Computed values

- ordered IrGa0.75Al0.25 in P4/mmm: HSE average DOS within approximately ±0.4 eV of the Fermi level 0.236 states/eV per atom
- Au5MnY3 in R-3, Ga_Au defect (8-fold site), 1/20 substitution: r²SCAN average DOS within approximately ±0.4 eV of the Fermi level 0.546 states/eV per atom, spin polarization around the Fermi energy -4.62 %, cell spin magnetic moment 16.69 μ_B, maximum site-projected spin moment 4.316 μ_B
- Pd2AgZn in Fm-3m, neutral Zn vacancy, 32-atom cell: r²SCAN average DOS within approximately ±0.4 eV of the Fermi level 0.209 states/eV per atom
- ZnCo2Y6 in Immm, Mn_Co defect (9-fold site), 1/8 substitution: vdW-DF2 average DOS within approximately ±0.4 eV of the Fermi level 1.072 states/eV per atom, spin polarization around the Fermi energy -6.24 %, cell spin magnetic moment 2.749 μ_B, maximum site-projected spin moment 2.807 μ_B
- Zn5Pt5La2 in Pmmm, Co_Pt defect (next to 6 Zn), 1/10 substitution: HSE12s average DOS within approximately ±0.4 eV of the Fermi level 0.399 states/eV per atom
- Al8Ir4Ru11CoTi8 in I4mm: r2SCAN+SOC average DOS within approximately ±0.4 eV of the Fermi level 0.261 states/eV per atom
- HfZr3Co4 in Pmmm, neutral Hf vacancy, 32-atom cell: r²SCAN average DOS within approximately ±0.4 eV of the Fermi level 0.901 states/eV per atom
- Ni6BSi2 in P31m: vdW-DF3-opt2 average DOS within approximately ±0.4 eV of the Fermi level 0.478 states/eV per atom
- MoTa3As3P in Cm, neutral V_Ta defect (site 3 of 3), 24-atom simulation cell: HSE average DOS within approximately ±0.4 eV of the Fermi level 0.276 states/eV per atom
- Ta4V3Rh in P4/mmm: r²SCAN average DOS within approximately ±0.4 eV of the Fermi level 1.078 states/eV per atom
- Ti4Rh3 in R-3, neutral Rh-on-Ti antisite (next to 7 Rh and 1 Ti), 28-atom cell: r²SCAN average DOS within approximately ±0.4 eV of the Fermi level 0.932 states/eV per atom
- Nb8Ge in Fmmm, neutral V_Nb defect (next to 2 Ge and 12 Nb), 36-atom simulation cell: GGA-PBEsol average DOS within approximately ±0.4 eV of the Fermi level 0.979 states/eV per atom
- Fe4Pt4Ni5 in P-1, neutral Ni-on-Fe antisite, 26-atom cell: HSE average DOS within approximately ±0.4 eV of the Fermi level 0.317 states/eV per atom, spin polarization around the Fermi energy -32.93 %, cell spin magnetic moment 34.83 μ_B, maximum site-projected spin moment 3.572 μ_B
- SnIn2AgAu2 in P-4m2: HSE average DOS within approximately ±0.4 eV of the Fermi level 0.313 states/eV per atom
- Y8GeSe3S3 in R-3m: MGGAC average DOS within approximately ±0.4 eV of the Fermi level 0.401 states/eV per atom
- Al2CoFe4 in R-3m, neutral Fe_Co defect, 28-atom simulation cell: HSE average DOS within approximately ±0.4 eV of the Fermi level 0.360 states/eV per atom, spin polarization around the Fermi energy -30.50 %, cell spin magnetic moment 47.73 μ_B, maximum site-projected spin moment 2.937 μ_B
- Ti5Se4 in I4/m, N_Se defect, 1/12 substitution: r²SCAN average DOS within approximately ±0.4 eV of the Fermi level 0.723 states/eV per atom
- body-centered cubic molybdenum: GGA-PBEsol average DOS within approximately ±0.4 eV of the Fermi level 0.637 states/eV per atom
- Ag7Rh in Fm-3m, Zn_Ag defect (next to 12 Ag), 3.57% Zn doping: r2SCAN+SOC average DOS within approximately ±0.4 eV of the Fermi level 0.393 states/eV per atom
- cadmium monoxide in Fm-3m, Na_Cd defect, 3.7% Na doping: GGA-PBEsol average DOS within approximately ±0.4 eV of the Fermi level 0.387 states/eV per atom
- PbHgSr in Cmc21, Ta_Sr defect, 1/8 substitution: r²SCAN average DOS within approximately ±0.4 eV of the Fermi level 0.370 states/eV per atom
- CrB-type manganese monoboride, Cr_Mn defect, 1/12 substitution: GGA-PBEsol average DOS within approximately ±0.4 eV of the Fermi level 0.716 states/eV per atom, spin polarization around the Fermi energy 27.38 %, cell spin magnetic moment 17.63 μ_B, maximum site-projected spin moment 1.677 μ_B
- Al4MgSr in P-3m1, Ag_Mg defect, 1/9 substitution: GGA-PBEsol (remark: doubtful) average DOS within approximately ±0.4 eV of the Fermi level 0.492 states/eV per atom
- indium monobismuthide in P4/nmm, P_Bi defect, 25% P doping: GGA-PBEsol average DOS within approximately ±0.4 eV of the Fermi level 0.386 states/eV per atom